crystal  case  method  remark  energy of the non-flat (heaped or upright) geometry referenced to the flat-lying geometry [eV]
a 6-atom Ti cluster on Ag(111)  unreacted with the surface  RPBE  the same calculation in r2SCAN+rVV10 missed its lab check; rests on an intact structure that is metastable against reacting with the surface; the program warned about an electronic state  -0.83
cluster of 6 Bi atoms on W(110) precovered with 0.5 ML of O at threefold sites in a (2×1) pattern  adsorbed without reacting with the surface  PBEsol  the same calculation in r2SCAN+rVV10 missed its lab check; the flat form isn't level  0.20
Al(111)-supported Mn5 cluster  adsorbed without reacting with the surface  PBEsol  the same calculation in r2SCAN+rVV10 missed its lab check; rests on an intact structure that is metastable against reacting with the surface  0.22
Fe_3 cluster on the clean MgO(100) surface  adsorbed without reacting with the surface  r2SCAN+rVV10  this method missed its lab check; its magnetic state differs between methods; the flat form isn't level  0.19